First-principles data

VSn2/AlGaN2 (10-10) interface
functional: r2SCAN with HSE06 band edges
remark: this method failed its lab check
electron barrier: 2.20 eV
hole barrier: 1.99 eV

K (110) on top of SrMoO4 (112) (scheelite type)
functional: r2SCAN+rVV10 with HSE06 band edges
electron barrier: 0.43 eV

monolayer WSSe (S side down) on W(110)
functional: r2SCAN+rVV10 with HSE06 band edges
remark: this method failed a lab check: a barrier's change between two contacts, against spectra
electron barrier: 0.655 eV
hole barrier: 1.275 eV

LaZn4/AlGaAs2 (110) interface
functional: r2SCAN with HSE06 band edges
remark: this method failed its lab check
electron barrier: 0.87 eV
hole barrier: 0.87 eV

Cu(001) on LaScO3(100) (orthorhombic perovskite structure)
functional: r2SCAN+rVV10 with HSE06 band edges
electron barrier: 2.29 eV

CaSi/Si (110) interface, with Se segregated at the interface
functional: r2SCAN with HSE06 band edges
remark: this method failed its lab check
electron barrier: 0.70 eV
hole barrier: 0.42 eV

Co2Si/InGaP2 (001) interface
functional: r2SCAN with HSE06 band edges
remark: this method failed a lab check: a barrier's change between two contacts on one III–V crystal; this method failed a lab check: a barrier's change between two nitrides or other such compounds on Si or Ge
electron barrier: 0.92 eV
hole barrier: 0.82 eV

ScSb (100) deposited on monoclinic Ga2O3 (100)
functional: r2SCAN+rVV10 with HSE06 band edges
remark: this method failed a lab check: a barrier's change between two metals on one substrate
electron barrier: 0.04 eV
hole barrier: 4.13 eV

NbB/Si (001) interface
functional: r2SCAN with HSE06 band edges
remark: this method failed its lab check
electron barrier: 0.39 eV
hole barrier: 0.73 eV

OsB2/4H-SiC (0001) interface
functional: r2SCAN with HSE06 band edges
remark: this method failed its lab check
electron barrier: 1.89 eV
hole barrier: 1.25 eV

Ca/3C-SiC (001) interface
functional: r2SCAN with HSE06 band edges
remark: this method failed its lab check
electron barrier: 0.51 eV
hole barrier: 1.71 eV

monolayer arsenene on W(100)
functional: r2SCAN+rVV10 with HSE06 band edges
remark: the sheet didn't stay whole; this method failed a lab check: a barrier's change between two contacts, against spectra
electron barrier: 1.013 eV
hole barrier: 1.092 eV